{"formula": "Sr23SiO24", "sg": "Pm", "xc": "DFT (r2SCAN)", "G [GPa]": 48, "modulus of elasticity in tension [GPa]": 122}
{"formula": "Hf3SnO7", "sg": "P2_1/c", "xc": "DFT (r2SCAN)", "G [GPa]": 64, "modulus of elasticity in tension [GPa]": 156}
{"formula": "MgZnBe2Te4", "sg": "I-4", "xc": "r²SCAN+rVV10", "G [GPa]": 27, "modulus of elasticity in tension [GPa]": 69}
{"formula": "YSi3", "sg": "I4/mmm", "xc": "DFT (r2SCAN)", "G [GPa]": 54, "modulus of elasticity in tension [GPa]": 136}